According to r2SCAN+rVV10, S2 Sc3 Se2 (C2/m) has a formation energy of -2.10 eV per atom.

According to HSE, Bi2O3 (Cmce) has a formation energy of -1.06 eV per atom. In experiments on Bi2O3 (P21/c), the formation enthalpy is -573.9 kJ/mol.

According to vdW-DF-cx, Au4Sn (R-3m) has a formation energy of -0.02 eV per atom.

According to r²SCAN, Hf1 O4 Sn1 (Pc) has a formation energy of -2.79 eV per atom.

At the r2SCAN+U level, BaTi4V6O24 (R-3) shows a formation energy of -2.76 eV per atom.

At the vdW-DF3-opt2 level, Ba1 Cu1 In1 S3 (Cmcm) shows a formation energy of -1.08 eV per atom.

According to r²SCAN, Be6 Co1 (R3̄) has a formation energy of -0.05 eV per atom.

At the r2SCAN+rVV10 level, Ge1 Hf1 Si1 (Cmcm) shows a formation energy of -0.54 eV per atom.

According to r²SCAN, Cu5 Ge1 Pt2 (Pbam) has a formation energy of -0.19 eV per atom.

According to r²SCAN, Al1 N2 Sc1 (Pmc2₁) has a formation energy of -1.71 eV per atom.

At the r²SCAN level, Sr2La3Nb3O14 (C2) shows a formation energy of -3.38 eV per atom.

At the r²SCAN level, O8 Pd1 V2 Zn2 (P1̄) shows a formation energy of -1.98 eV per atom.

According to r²SCAN, Au2 In3 (P6₃/mmc) has a formation energy of -0.30 eV per atom.

At the r²SCAN level, Mg1 N1 Na1 (Pnma) shows a formation energy of -0.39 eV per atom.

At the r2SCAN+rVV10 level, Hf2 K1 S6 Sb1 (C2/m) shows a formation energy of -1.43 eV per atom.

According to r2SCAN+rVV10, Ca1 Li16 Na6 P8 (Fm3̄m) has a formation energy of -0.72 eV per atom.

According to r²SCAN, Ge1 Mg2 S4 (Cmcm) has a formation energy of -1.07 eV per atom.

According to r²SCAN, BeZnSb4 (P41) has a formation energy of -0.03 eV per atom.

At the r2SCAN+U level, Hf1 O8 Pb1 V2 (P1̄) shows a formation energy of -2.58 eV per atom.

At the r²SCAN level, Mg6 O8 Si1 (Fm3̄m) shows a formation energy of -2.98 eV per atom.

At the HSE06+D3 level, Ge2 N2 O2 Zn1 (R3̄m) shows a formation energy of -0.90 eV per atom.

At the r2SCAN+rVV10 level, BaSrTi₂O₆ (BST50) (R3m) shows a formation energy of -3.50 eV per atom.

At the r²SCAN level, Au2 Li1 Sn1 (Fm3̄m) shows a formation energy of -0.35 eV per atom.

At the r²SCAN level, AlTi₃N₂ MAX phase shows a formation energy of -1.51 eV per atom.

At the r²SCAN level, Sc2 Te1 (Pnma) shows a formation energy of -0.92 eV per atom.

At the r²SCAN level, Pd1 Pt1 Se2 (Pmmm) shows a formation energy of -0.37 eV per atom.

At the r2SCAN+rVV10 level, SnSe (tin(II) selenide) (R3̄m) shows a formation energy of -0.42 eV per atom. Experiment gives SnSe (Pnma) a formation enthalpy of -88.7 kJ/mol, or -0.45966 eV/atom.

At the r²SCAN level, Cu2 Nb4 O11 (Cc) shows a formation energy of -2.43 eV per atom.

At the r²SCAN level, Hf4 S1 Te1 (P6₃/mmc) shows a formation energy of -0.80 eV per atom.

According to GGA-PBEsol, Be1 O12 W6 (R3) has a formation energy of -2.03 eV per atom.

According to r²SCAN, P5 Sc4 Zr1 (P6₃/mmc) has a formation energy of -1.65 eV per atom.

According to r²SCAN, Bi1 Nb3 Ni1 O13 Pb3 (Cc) has a formation energy of -2.12 eV per atom.